Simulation summary

r2SCAN+rVV10 shifted to the HSE06 gap predicts that orthorhombic Co1 K2 S2 [Ibam, no. 72] has a long-wavelength refractive index of 1.91, a high-frequency dielectric constant ε_∞ of 3.66, a n at 589 nm of 1.98, a zero-frequency electronic birefringence Δn(0) of 0.152, a birefringence (λ = 589 nm) of 0.190 and a reciprocal dispersive power of 19.
r2SCAN+rVV10 shifted to the HSE06 gap predicts that monoclinic Cl5 N1 Si2 [P21/c, no. 14] has a long-wavelength refractive index of 1.65, a high-frequency dielectric constant ε_∞ of 2.72, a n at 589 nm of 1.67, a zero-frequency electronic birefringence Δn(0) of 0.074, a birefringence (λ = 589 nm) of 0.078 and a reciprocal dispersive power of 52.
r2SCAN shifted to the HSE06 gap gives rhombohedral Ho1 Li1 Se2 [R-3m, no. 166] a long-wavelength refractive index of 2.45, a high-frequency dielectric constant ε_∞ of 6.01, a n at 589 nm of 2.61, a zero-frequency electronic birefringence Δn(0) of 0.106, a birefringence (λ = 589 nm) of 0.143 and a direct absorption onset at α = 1 μm⁻¹ of 3.67 eV.
r2SCAN+rVV10 shifted to the HSE06 gap predicts that triclinic C7H10NO5P [P-1, no. 2] has a long-wavelength refractive index of 1.73, a high-frequency dielectric constant ε_∞ of 3.00, a n at 589 nm of 1.77, a zero-frequency electronic birefringence Δn(0) of 0.319, a birefringence (λ = 589 nm) of 0.358 and a reciprocal dispersive power of 26.
r2SCAN+rVV10 shifted to the HSE06 gap gives monoclinic K3 Pr1 Te6 Y2 [C2/m, no. 12] a long-wavelength refractive index of 2.48, a high-frequency dielectric constant ε_∞ of 6.16, a n at 589 nm of 2.78, a zero-frequency electronic birefringence Δn(0) of 0.169, a birefringence (λ = 589 nm) of 0.305 and a direct absorption onset at α = 1 μm⁻¹ of 2.80 eV.
r2SCAN+rVV10 shifted to the HSE06 gap gives monoclinic Ag1 Br4 Y1 [C2/m, no. 12] a long-wavelength refractive index of 1.95, a high-frequency dielectric constant ε_∞ of 3.81, a n at 589 nm of 2.00, a zero-frequency electronic birefringence Δn(0) of 0.061, a birefringence (λ = 589 nm) of 0.073 and a reciprocal dispersive power of 26.
r2SCAN shifted to the HSE06 gap predicts that orthorhombic Dy2 S4 Zn1 [Pnma, no. 62] has a long-wavelength refractive index of 2.32, a high-frequency dielectric constant ε_∞ of 5.40, a n at 589 nm of 2.44, a zero-frequency electronic birefringence Δn(0) of 0.014, a birefringence (λ = 589 nm) of 0.019 and a reciprocal dispersive power of 16.
r2SCAN+rVV10 shifted to the HSE06 gap predicts that monoclinic B1 F4 Hg1 [C2/m, no. 12] has a long-wavelength refractive index of 1.65, a high-frequency dielectric constant ε_∞ of 2.72, a n at 589 nm of 1.68, a zero-frequency electronic birefringence Δn(0) of 0.220, a birefringence (λ = 589 nm) of 0.270 and a reciprocal dispersive power of 25.
r2SCAN shifted to the HSE06 gap predicts that SrGeN2 [Pbca] has a long-wavelength refractive index of 2.22, a high-frequency dielectric constant ε_∞ of 4.94, a n at 589 nm of 2.29, a zero-frequency electronic birefringence Δn(0) of 0.042, a birefringence (λ = 589 nm) of 0.042 and a reciprocal dispersive power of 24.
r2SCAN+rVV10 shifted to the HSE06 gap gives orthorhombic Ba1 S6 Te3 [Cmc21, no. 36] a long-wavelength refractive index of 3.32, a high-frequency dielectric constant ε_∞ of 11.0, a n at 589 nm of 4.12, a zero-frequency electronic birefringence Δn(0) of 0.689, a birefringence (λ = 589 nm) of 1.174 and a direct absorption onset at α = 1 μm⁻¹ of 1.46 eV.
r2SCAN+rVV10 shifted to the HSE06 gap gives monoclinic C7H9ClO3 [P21, no. 4] a long-wavelength refractive index of 1.67, a high-frequency dielectric constant ε_∞ of 2.80, a n at 589 nm of 1.71, a zero-frequency electronic birefringence Δn(0) of 0.126, a birefringence (λ = 589 nm) of 0.145 and a reciprocal dispersive power of 28.
r2SCAN+rVV10 shifted to the HSE06 gap gives monoclinic Fr4 O4 Rh1 [C2/m, no. 12] a long-wavelength refractive index of 2.08, a high-frequency dielectric constant ε_∞ of 4.34, a n at 589 nm of 2.23, a zero-frequency electronic birefringence Δn(0) of 0.286, a birefringence (λ = 589 nm) of 0.403 and a direct absorption onset at α = 1 μm⁻¹ of 2.49 eV.
r2SCAN+rVV10 shifted to the HSE06 gap gives monoclinic C12H14AgF6N6P [C2/c, no. 15] a long-wavelength refractive index of 1.75, a high-frequency dielectric constant ε_∞ of 3.06, a n at 589 nm of 1.81, a zero-frequency electronic birefringence Δn(0) of 0.275, a birefringence (λ = 589 nm) of 0.340 and a reciprocal dispersive power of 13.
r2SCAN+rVV10 shifted to the HSE06 gap predicts that rhombohedral Ba1 Bi1 Ca1 I1 [R-3m, no. 166] has a long-wavelength refractive index of 2.46, a high-frequency dielectric constant ε_∞ of 6.05, a n at 589 nm of 2.83, a zero-frequency electronic birefringence Δn(0) of 0.044, a birefringence (λ = 589 nm) of 0.135 and a direct absorption onset at α = 1 μm⁻¹ of 2.48 eV.
r2SCAN shifted to the HSE06 gap predicts that monoclinic Mn1 O8 Se2 Tl1 [C2/m, no. 12] has a long-wavelength refractive index of 1.83, a high-frequency dielectric constant ε_∞ of 3.34, a n at 589 nm of 1.87, a zero-frequency electronic birefringence Δn(0) of 0.080, a birefringence (λ = 589 nm) of 0.092 and a direct absorption onset at α = 1 μm⁻¹ of 3.83 eV.
r2SCAN shifted to the HSE06 gap + SOC predicts that rhombohedral Ag1 Cl6 Pb2 Tl1 [R3, no. 146] has a long-wavelength refractive index of 2.06, a high-frequency dielectric constant ε_∞ of 4.25, a n at 589 nm of 2.16, a zero-frequency electronic birefringence Δn(0) of 0.045, a birefringence (λ = 589 nm) of 0.053 and a reciprocal dispersive power of 14.